Computed values

With transition-state theory on r²SCAN+rVV10 (no better than guessing on published processes), we obtain for the initial uptake of bis(tert-butylimido)bis(dimethylamido)molybdenum after the inhibitor ethanol (100 Pa; a full layer wherever it stays) on bare Mo(110) against amorphous Si₃N₄ having 4.3 NH₂ and 4.3 NH sites per nm² (partial pressure of the precursor: 10 Pa) (remark: this method missed its lab check on sticking probabilities; first steps on ideal surfaces, not a film's selectivity; one patch of a glass that a learned potential made; the limits are for a further step that takes 1 s or no time; the slab has a lower form; this approach missed its lab check on selectivity; uptake on Mo(110) is rough; uptake on Si3N4 is rough) a lower limit of log_10[R_uptake(Mo(110))/R_uptake(Si₃N₄)] at 150 °C of -32.8, a lower limit of log_10[R_uptake(Mo(110))/R_uptake(Si₃N₄)] at 250 °C of -26.9, a lower limit of log_10[R_uptake(Mo(110))/R_uptake(Si₃N₄)] at 350 °C of -23.1, an upper limit of log10 of the uptake rate on Mo(110) over that on Si₃N₄ at 150 °C of -16.4, an upper limit of log10 of the uptake rate on Mo(110) over that on Si₃N₄ at 250 °C of -13.5 and an upper limit of log10 of the uptake rate on Mo(110) over that on Si₃N₄ at 350 °C of -11.5.